Computed values

HSE03 gives cubic strontium zinc oxide Sr3ZnO4 (Pm-3m) a calculated lowest direct band-gap energy E_dir of 1.096 eV and a hole effective mass (harmonic mean over directions) of 0.936 m_e. WC predicts that α-O3W (P4/ncc) (+1.5% uniaxial strain along [001]) (remark: doubtful) has a hole effective mass (harmonic mean over directions) of 1.754 m_e. HSE06 predicts that rhombohedral Ge5Sn2Te7 (R-3m) has a calculated electronic band gap of 0.3 eV. r2SCAN predicts that monoclinic barium cadmium germanide Ba3Cd4Ge2 (C2/m) (on the lattice of Ba3Zn4Ge2) has a D(E) averaged from about 0.2 eV below to about 0.2 eV above EF of 0.560 states/eV per atom. r2SCAN gives VMoNi8 (P4/m) (+0.8% uniaxial strain along [100]) an average volume per atom of 11 Å³ per atom. r2SCAN predicts that orthorhombic intermetallic IrCo3Ni (Imm2) (-2% biaxial strain in the (010) plane) has a net magnetic moment μ of 0.0 μB per atom. rev-vdW-DF2 gives rhombohedral lithium ruthenium bromide Li2RuBr6 (R-3) a ΔHf of -1.1 eV per atom. HSE06 predicts that orthorhombic titanium zirconium carbide TiZr2C2 (Immm) has a D(E) averaged from about 0.2 eV below to about 0.2 eV above EF of 0.392 states/eV per atom.